{"formula": "CaMg6MnO8 (calcium magnesium manganese oxide)", "sg": "P4/mmm, no. 123", "xc": "r²SCAN+U", "elastic constant (C11) [GPa]": 277, "elastic constant (C12) [GPa]": 89.2, "elastic constant (C13) [GPa]": 92.2, "elastic constant (C33) [GPa]": 278, "elastic constant (C44) [GPa]": 122, "elastic constant (C66) [GPa]": 124}
{"formula": "Sr2Ir4InGe3", "sg": "P-4m2", "xc": "r2SCAN", "elastic constant (C11) [GPa]": 187, "elastic constant (C12) [GPa]": 99.3, "elastic constant (C13) [GPa]": 107, "elastic constant (C33) [GPa]": 191, "elastic constant (C44) [GPa]": 50.1, "elastic constant (C66) [GPa]": 60.7}
{"formula": "ZrTi2O6 (zirconium titanium oxide)", "sg": "P1, no. 1", "xc": "r2SCAN", "elastic constant (C44) [GPa]": 49.4, "elastic constant (C55) [GPa]": 100, "elastic constant (C66) [GPa]": 64.7, "elastic constant (C14) [GPa]": -4.0, "elastic constant (C15) [GPa]": 5.7, "elastic constant (C16) [GPa]": 0.6}
{"formula": "TiSiO4", "sg": "F-43m, no. 216", "xc": "r2SCAN", "elastic constant (C11) [GPa]": 146, "elastic constant (C12) [GPa]": 109, "elastic constant (C44) [GPa]": 36.6}
{"formula": "Ca3Ag2Zn2P4 (calcium silver zinc phosphide)", "sg": "P-3m1, no. 164", "xc": "r2SCAN", "elastic constant (C11) [GPa]": 148, "elastic constant (C12) [GPa]": 60.3, "elastic constant (C13) [GPa]": 32.6, "elastic constant (C33) [GPa]": 102, "elastic constant (C44) [GPa]": 35.8, "elastic constant (C14) [GPa]": -1.0}
{"formula": "FeNi3 intermetallic", "sg": "Pmmm, no. 47", "xc": "r2SCAN", "elastic constant (C44) [GPa]": 143, "elastic constant (C55) [GPa]": 52.5, "elastic constant (C66) [GPa]": 135}
{"formula": "γ-MnO2", "sg": "C2/m, no. 12", "xc": "r²SCAN+U", "elastic constant (C11) [GPa]": 340, "elastic constant (C12) [GPa]": 127, "elastic constant (C13) [GPa]": 160, "elastic constant (C22) [GPa]": 460, "elastic constant (C23) [GPa]": 97.9, "elastic constant (C33) [GPa]": 197}
{"formula": "Sc3Rh4P4 (scandium rhodium phosphide)", "sg": "Immm, no. 71", "xc": "r2SCAN", "elastic constant (C11) [GPa]": 275, "elastic constant (C12) [GPa]": 125, "elastic constant (C13) [GPa]": 129, "elastic constant (C22) [GPa]": 319, "elastic constant (C23) [GPa]": 96.1, "elastic constant (C33) [GPa]": 323}
{"formula": "PrSF", "sg": "P4/nmm", "xc": "r2SCAN", "elastic constant (C11) [GPa]": 175, "elastic constant (C12) [GPa]": 67.2, "elastic constant (C13) [GPa]": 76.6, "elastic constant (C33) [GPa]": 151, "elastic constant (C44) [GPa]": 53.2, "elastic constant (C66) [GPa]": 66.2}
{"formula": "Ni2SbO3", "sg": "P-1", "xc": "r²SCAN+U", "elastic constant (C44) [GPa]": 30.4, "elastic constant (C55) [GPa]": 39.4, "elastic constant (C66) [GPa]": 55.6, "elastic constant (C14) [GPa]": 0.5, "elastic constant (C15) [GPa]": -22.4, "elastic constant (C16) [GPa]": -5.4}
{"formula": "YIn4 intermetallic", "sg": "Imma, no. 74", "xc": "r2SCAN", "elastic constant (C44) [GPa]": 17.4, "elastic constant (C55) [GPa]": 27.4, "elastic constant (C66) [GPa]": 25.4}
{"formula": "W2O2(PO4)(P2O7)", "sg": "P-1, no. 2", "xc": "r²SCAN+U", "elastic constant (C24) [GPa]": 9.3, "elastic constant (C25) [GPa]": 0.2, "elastic constant (C26) [GPa]": 1.6, "elastic constant (C34) [GPa]": 6.9, "elastic constant (C35) [GPa]": 11.6, "elastic constant (C36) [GPa]": -11.9}
{"formula": "TaCu5 intermetallic", "sg": "P4/mmm, no. 123", "xc": "r2SCAN", "elastic constant (C11) [GPa]": 201, "elastic constant (C12) [GPa]": 151, "elastic constant (C13) [GPa]": 160, "elastic constant (C33) [GPa]": 180, "elastic constant (C44) [GPa]": 112, "elastic constant (C66) [GPa]": 60.6}
{"formula": "Ti3Nb3Pt2 intermetallic", "sg": "R32, no. 155", "xc": "r2SCAN", "elastic constant (C11) [GPa]": 321, "elastic constant (C12) [GPa]": 128, "elastic constant (C13) [GPa]": 143, "elastic constant (C33) [GPa]": 308, "elastic constant (C44) [GPa]": 113, "elastic constant (C14) [GPa]": 22.9}
{"formula": "Na2H2P2O6·6H2O", "sg": "C2/c, no. 15", "xc": "r²SCAN+rVV10", "elastic constant (C46) [GPa]": 2.7}
{"formula": "BiTe2Br4", "sg": "P-1, no. 2", "xc": "r²SCAN+rVV10", "elastic constant (C45) [GPa]": -0.4, "elastic constant (C46) [GPa]": -0.3, "elastic constant (C56) [GPa]": 1.8}
{"formula": "Cu3FeSe4", "sg": "P-43m", "xc": "r2SCAN", "elastic constant (C11) [GPa]": 59.7, "elastic constant (C12) [GPa]": 22.6, "elastic constant (C44) [GPa]": 18.0}
{"formula": "(C3H5ON2)(NO3)", "sg": "Cc, no. 9", "xc": "r²SCAN+rVV10", "elastic constant (C46) [GPa]": -1.4}
{"formula": "TiNbRu intermetallic", "sg": "Cmcm, no. 63", "xc": "r2SCAN", "elastic constant (C11) [GPa]": 387, "elastic constant (C12) [GPa]": 114, "elastic constant (C13) [GPa]": 122, "elastic constant (C22) [GPa]": 336, "elastic constant (C23) [GPa]": 156, "elastic constant (C33) [GPa]": 354}
{"formula": "Mg3Rh2Sn2 intermetallic", "sg": "R-3m, no. 166", "xc": "r2SCAN", "elastic constant (C11) [GPa]": 182, "elastic constant (C12) [GPa]": 125, "elastic constant (C13) [GPa]": 40.1, "elastic constant (C33) [GPa]": 139, "elastic constant (C44) [GPa]": 26.2, "elastic constant (C14) [GPa]": -3.4}
{"formula": "Mg2Ni2Ga3 intermetallic", "sg": "C2/m, no. 12", "xc": "r2SCAN", "elastic constant (C11) [GPa]": 147, "elastic constant (C12) [GPa]": 46.2, "elastic constant (C13) [GPa]": 49.0, "elastic constant (C22) [GPa]": 184, "elastic constant (C23) [GPa]": 83.8, "elastic constant (C33) [GPa]": 182}
{"formula": "C14H16CdN2O6S", "sg": "C2/c", "xc": "r²SCAN+rVV10", "elastic constant (C11) [GPa]": 54.0, "elastic constant (C12) [GPa]": 13.6, "elastic constant (C13) [GPa]": 9.5, "elastic constant (C22) [GPa]": 63.7, "elastic constant (C23) [GPa]": 12.5, "elastic constant (C33) [GPa]": 45.4}
{"formula": "LaMg3Bi3 intermetallic", "sg": "R-3, no. 148", "xc": "r²SCAN+rVV10", "elastic constant (C11) [GPa]": 68.2, "elastic constant (C12) [GPa]": 23.5, "elastic constant (C13) [GPa]": 21.4, "elastic constant (C33) [GPa]": 63.9, "elastic constant (C44) [GPa]": 27.7, "elastic constant (C14) [GPa]": 1.3}
{"formula": "Cr3IrN (chromium iridium nitride)", "sg": "Pm-3m, no. 221", "xc": "r2SCAN", "elastic constant (C11) [GPa]": 405, "elastic constant (C12) [GPa]": 89.2, "elastic constant (C44) [GPa]": 131}
{"formula": "C10H18N2O7Zn", "sg": "P-1, no. 2", "xc": "r²SCAN+rVV10", "elastic constant (C24) [GPa]": 2.7, "elastic constant (C25) [GPa]": 7.9, "elastic constant (C26) [GPa]": 0.2, "elastic constant (C34) [GPa]": 3.6, "elastic constant (C35) [GPa]": 0.8, "elastic constant (C36) [GPa]": 1.7}
{"formula": "SnBSe3", "sg": "P1", "xc": "r²SCAN+rVV10", "elastic constant (C11) [GPa]": 91.8, "elastic constant (C12) [GPa]": 10.3, "elastic constant (C13) [GPa]": 12.9, "elastic constant (C22) [GPa]": 41.1, "elastic constant (C23) [GPa]": 6.3, "elastic constant (C33) [GPa]": 41.9}
{"formula": "YMnAl4 intermetallic", "sg": "Pmma, no. 51", "xc": "r2SCAN", "elastic constant (C44) [GPa]": 72.4, "elastic constant (C55) [GPa]": 66.7, "elastic constant (C66) [GPa]": 85.1}
{"formula": "Cu2Au6Al intermetallic", "sg": "Fmmm, no. 69", "xc": "r2SCAN", "elastic constant (C44) [GPa]": 43.8, "elastic constant (C55) [GPa]": 23.4, "elastic constant (C66) [GPa]": 36.7}
{"formula": "NbV3Se2S6", "sg": "Pmm2, no. 25", "xc": "r²SCAN+rVV10", "elastic constant (C11) [GPa]": 168, "elastic constant (C12) [GPa]": 8.2, "elastic constant (C13) [GPa]": 52.9, "elastic constant (C22) [GPa]": 43.2, "elastic constant (C23) [GPa]": 9.9, "elastic constant (C33) [GPa]": 168}
{"formula": "C14H19N3", "sg": "P21, no. 4", "xc": "r²SCAN+rVV10", "elastic constant (C46) [GPa]": 0.1}
{"formula": "V2O3F3", "sg": "P1, no. 1", "xc": "r²SCAN+U", "elastic constant (C24) [GPa]": 17.0, "elastic constant (C25) [GPa]": -3.6, "elastic constant (C26) [GPa]": 6.0, "elastic constant (C34) [GPa]": 0.0, "elastic constant (C35) [GPa]": 0.0, "elastic constant (C36) [GPa]": -3.4}
{"formula": "TaNbGaC (tantalum niobium gallium carbide)", "sg": "P-3m1, no. 164", "xc": "r2SCAN", "elastic constant (C11) [GPa]": 336, "elastic constant (C12) [GPa]": 105, "elastic constant (C13) [GPa]": 151, "elastic constant (C33) [GPa]": 312, "elastic constant (C44) [GPa]": 148, "elastic constant (C14) [GPa]": 0.2}